non-crystalline InGaZnO₄ formed by cooling at 270 kelvin per picosecond, O atom (bonded to 4 In at 2.18 to 2.27 Å), non-defective cell, melt-quench realization 3 by r²SCAN (remark: such values missed their lab check; a learned potential made the glass) → nuclear quadrupole coupling constant C_Q of ¹⁷O -3.55 MHz, electric field gradient asymmetry parameter 0.81